First-principles data

Task: estimate the DFT (r2SCAN) result for a (110) slab of scandium rhodium boride Sc₂Rh₆B (Fm3̄m, cubic).
Answer: surface formation energy 2.37 J m-2

Q: What does DFT (r2SCAN) give for a (100) slab of platinum silicide Pt₆Si₅ (P2₁/m, monoclinic)?
A: The surface formation energy is 1.52 J m-2.

Q: What does r2SCAN+rVV10 give for a (100) slab of indium titanium selenide In₂TiSe₅ (P1̄, triclinic)?
A: The surface formation energy is 0.39 J m-2.

Q: What does r2SCAN+rVV10 give for a (21̄0) slab of ThGe₄S₆ (P1̄, triclinic)?
A: The surface formation energy is 0.25 J m-2.